DFT results

We ran r2SCAN meta-GGA on one impact of a neutral 50 eV Ar atom on rearranged amorphous Al₂O₃ with F (incident along the normal, aimed at a point 0.1 Å from the highest atom, which is F, on a line that passes 0.07 Å from F 1.3 Å above the top and 0.98 Å from Al at the top, slab at 0 K, at the moment of the greatest force on the projectile) (remark: not checked against measurements; one trajectory, not a mean; a learned potential made the glass) and found that its potential energy (relative to the slab at rest and the projectile far away) is 19.44 eV.

We ran TASK on r2SCAN geometries on GaAs (F-43m) with Y on 1.56% of the Ga sites (3.4×10²⁰ cm⁻³) (periodic array of neutral dopants, at the undoped r2SCAN lattice, no spin-orbit coupling) (remark: not checked against measurements) and found that its shift of the valence band edge on doping (aligned at the host's cores) is -0.028 eV, its spectral weight kept by the valence band edge is 99 %, its share of the valence band edge on Y is 1.4 %, its shift of the conduction band edge on doping (aligned at the host's cores) is 0.012 eV, its spectral weight kept by the conduction band edge is 95 % and its share of the conduction band edge on Y is 0.0 %.

We ran DD-PBE0 on HSE06 geometries on a Wᵢ center in cubic GaAs (charge +1, spin 1/2, about C3v symmetry, nucleus: W with 4 Ga at 2.57 to 2.74 Å and 6 As at 2.78 to 2.89 Å, part of the defect and with the most spin) (remark: transition-metal guests' couplings missed their lab check; the orbital term is left out, and may be large; the isotropic part lacks core polarization) and found that its axial ¹⁸³W hyperfine coupling b (A∥ = a + 2b) is 17.1 MHz.

We ran LAK with a full core hole on r2SCAN geometries on a random O atom in amorphous In-Ga-Zn oxide (In:Ga:Zn = 1:1:2) (defect-free) (remark: such values missed their lab check; a learned potential made the glass) and found that its onset of the O K-edge absorption (where the cross-section reaches 0.25 Mb, with 1 eV broadening, calibrated to ZnO's measured peak, mean over the 3 sites where it's bonded to 1 In and 2 Zn) is 531.41 eV, its onset of the O K-edge absorption (where the cross-section reaches 0.25 Mb, with 1 eV broadening, calibrated to ZnO's measured peak, mean over the 9 sites where it's bonded to 1 In and 3 Zn) is 531.93 eV, its onset of the O K-edge absorption (where the cross-section reaches 0.25 Mb, with 1 eV broadening, calibrated to ZnO's measured peak, mean over the 3 sites where it's bonded to 4 Zn) is 532.10 eV, its centroid of the O K-edge absorption (over 528 to 548 eV, with 1 eV broadening, calibrated to ZnO's measured peak, mean over 64 sites) is 538.51 eV, its centroid of the O K-edge absorption (over 528 to 548 eV, with 1 eV broadening, calibrated to ZnO's measured peak, lowest of 64 sites) is 537.97 eV and its centroid of the O K-edge absorption (over 528 to 548 eV, with 1 eV broadening, calibrated to ZnO's measured peak, highest of 64 sites) is 539.12 eV.

We ran ωB97X-D3(BJ) on the gas-phase silylation Ir(acac)(CO)2 + SiH2Cl2 → Ir(SiHCl2)(CO)2 + Hacac (Hacac: acetylacetone (enol), acac: acetylacetonate) (remark: an atom bridges the metal and another atom in the product) and found that its H-O distance (new bond in the second product) is 1.01 Å and its H-O Mayer bond order (new bond in the second product) is 0.86.

When bond-breaking attack by two HF on the Si–C bond of the low-k SiOCH model cluster Si(OSiH₃)(OH)₂–CH₃ in water (3 further explicit waters, etchant at 1 mol/L, its parts already together, a second alternative to the lowest path found, dissociative path) is calculated with ωB97M-V/C-PCM//B3LYP-D4 (remark: this method missed its lab check; rough, as a constrained structure stands in for a saddle), the Gibbs energy barrier at 25 °C (largest rise from the reactants or any minimum reached first) is 179.5 kJ/mol.

We ran one-shot HSE06 on r2SCAN+rVV10 orbitals and geometries on a free-standing (111) film of 6 cation layers cut from polar orthorhombic (Pca21) Hf0.5Zr0.5O2 (polar axis c, Hf and Zr in alternate planes, with 1 × (OH⁻ added on the positive face and H⁺ added on the negative face), doped with 1 Ti for Hf per 45 Å² cell, dopants in the middle layers) (remark: not checked against measurements) and found that its solution energy (taking up rutile TiO2 and giving off monoclinic HfO2) is 0.457 eV per Ti.

When interstitial Zr in HfSiO4 (space group I41/amd) (in the lowest form on its migration path) is calculated with r2SCAN meta-GGA (remark: a rival form or path lies close; not checked against measurements), the lowest principal value of the elastic dipole (positive if it expands the crystal) (charge +4, Fermi level at the valence band top) is 18.0 eV, the middle principal value of the elastic dipole (positive if it expands the crystal) (charge +4, Fermi level at the valence band top) is 28.5 eV and the highest principal value of the elastic dipole (positive if it expands the crystal) (charge +4, Fermi level at the valence band top) is 38.8 eV.

We ran r2SCAN meta-GGA on the B interstitial at the coincidence interface between tetragonal WSi₂(110) and Ta-terminated TaN(0001) (WC structure) (most stable site, one solute atom per 0.71 nm², matched at 4:9 surface cells, rotated by 0.2°, TaN strained by 3.1% and 2.3%) (remark: an idealized interface, with no sites tried inside the TaN) and found that its shortest B-Si distance from the solute is 1.91 Å, its shortest B-Ta distance from the solute is 2.20 Å, its shortest B-W distance from the solute is 2.38 Å, its Bader charge of the B solute is -2.17 e and its Voronoi volume of the B solute is 10.0 Å³.

We ran LC-ωPBE-D3(BJ)/SMD//B3LYP-D4 on low-k organosilicate cluster model Si(CH₃)₂O(SiH₂O) (ring), Si-O bond of Si(CH₃)₂-O, aqueous cleavage by HF₂⁻ (3 further explicit waters, etchant at 1 mol/L, associative path) (remark: this method missed its lab check) and found that its Gibbs energy of the reactant complex relative to the separated reactants (25 °C) is 32.6 kJ/mol, its Gibbs energy of the first transition state relative to the separated reactants (Si-F forms and H transfer, 25 °C) is 40.1 kJ/mol, its Gibbs energy of the intermediate relative to the separated reactants (adduct, 25 °C) is 15.4 kJ/mol and its Gibbs energy of the product complex relative to the separated reactants (25 °C) is -72.5 kJ/mol.

When a Pt_Al center in wurtzite AlN (net spin 2 μB at charge -1 and 1 μB at charge -2) is calculated with r2SCAN meta-GGA (remark: from an extrapolated curve; such barriers missed their lab check, and real ones can be far lower), the classical capture barrier from the configuration-coordinate curves (electron capture at charge -1) is 0.92 eV and the classical capture barrier from the configuration-coordinate curves (hole capture at charge -2) is 2.21 eV.

When Y_Hf-Y_Hf in ferroelectric orthorhombic HfO₂ (in its lowest form at each charge) is calculated with HSE06 hybrid DFT (remark: the pair may not be bound; not checked against measurements), the relaxation volume (charge -2, Fermi level at the valence band top) is 15.0 Å³, the relaxation volume (charge -2, Fermi level at the conduction band bottom) is 12.2 Å³, the slope of the formation energy with tensile biaxial strain in the (001) plane (charge -2, Fermi level at the valence band top) is -271 meV/% and the slope of the formation energy with tensile strain under uniaxial stress along [100] (charge -2, Fermi level at the valence band top) is -34 meV/%.

We ran transition-state theory with Eckart tunneling on r2SCAN-D4//ωB97X-D3(BJ) on gas-phase ligand exchange between WOF₄ and Al(C₂H₅)₃ to form WO(C₂H₅)F₃ and Al(C₂H₅)₂F (remark: not checked against measurements; overstated, as the saddle lies below the reactants) and found that its log10 of the rate constant in cm³ molecule⁻¹ s⁻¹ (100 °C, high-pressure limit) is -10.6, its log10 of the rate constant in cm³ molecule⁻¹ s⁻¹ (200 °C, high-pressure limit) is -11.6, its log10 of the rate constant in cm³ molecule⁻¹ s⁻¹ (300 °C, high-pressure limit) is -12.2 and its log10 of the rate constant in cm³ molecule⁻¹ s⁻¹ (400 °C, high-pressure limit) is -12.6.

When SiMe2(NMe2)2 adsorbed on 4H-SiC(0001), with one H on each top Si atom (coverage 1.02 per nm², intact) is calculated with HSE06-D3//r2SCAN+rVV10 (remark: not checked against measurements), the adsorption energy (negative if bound) is -0.54 eV.

When an N atom (in C11H24HfN3, which has no bond to the surface; bonded to H, 2 C and Hf) of reacted HfCp(NMe2)3 (turned into C11H24HfN3 (with H from the slab, with no bond to the surface)) on Ru(0001)-(1×1)-H with H in all fcc hollows (coverage 0.99 per nm²) is calculated with r2SCAN ΔSCF on r2SCAN+rVV10 geometries (remark: not checked against measurements; other products may be lower), the initial-state part of the N 1s shift (relative to N bonded to 2 C and Hf in gaseous HfCp(NMe2)3, a mean over 3 such atoms, after adding the adsorbate-free surface's work function) is 4.27 eV.

When gaseous W(OMe) (name: methoxotungsten) is calculated with PBE0-D3(BJ)//ωB97X-D3(BJ) (remark: not checked against measurements; a ground state's spin is unsure; this method's vertical and adiabatic electronic energies are in an impossible order, so at least one is poor), the adiabatic electron affinity is 0.83 eV.